Simulation summary

The reaction Si-N + H2O → Si-OH + H-N of one molecule with one Si-N bond in Si-rich hydrogenated amorphous silicon nitride (a-SiN:H, 13 at.% H, Si$_{52}$N$_{56}$H$_{16}$ supercell) (at one 1.78 Å bond picked for a low transition state, with the attacked Si bonded to 3 N and 1 Si, and the leaving N to 3 Si at angles of 103° and 113° to the bond) was studied in r2SCAN+rVV10 (remark: the glass is a bond-switching model), where its zero-point correction to the energy of the molecule beside the bond before it reacts (relative to the free gas and the empty glass) equals 0.11 eV, its zero-point correction to the transition-state energy (relative to the free gas and the empty glass) equals -0.01 eV and its zero-point correction to the reaction energy (from the free gas and the empty glass) equals 0.12 eV.
Within r²SCAN, an H atom (of a hydroxyl; nearest O at 0.997 and 1.73 Å; its O has Ga at 1.87 Å (which has 4 O), Ga at 2.05 Å (5 O)) at interstitial H (charge +1; as a hydroxyl; nearest metals Ga at 2.2 Å, Ga at 2.5 Å, Ga at 2.7 Å, In at 2.8 Å and Ga at 3.3 Å) in amorphous InGaZnO_x (In/Ga/Zn molar ratio 2/2/1) (remark: such values missed their lab check, which had only other elements; a learned potential made the glass) is found to have a quadrupole coupling C_Q of ²H of 0.205 MHz and a field-gradient asymmetry η of 0.08.